Crystal  Symmetry  Functional  Result
Na2S5  Pnma  r²SCAN  elastic stiffness constant C11 31.2 GPa; elastic stiffness constant C12 10.0 GPa; elastic stiffness constant C13 15.1 GPa; elastic stiffness constant C22 38.4 GPa; elastic stiffness constant C23 13.9 GPa; elastic stiffness constant C33 30.3 GPa
intermetallic Ti₆GaSn  Pm3̄, #200  r²SCAN  ⟨q_Bader⟩(Ti) 0.59 e; ⟨q_Bader⟩(Ga) -1.69 e; ⟨q_Bader⟩(Sn) -1.85 e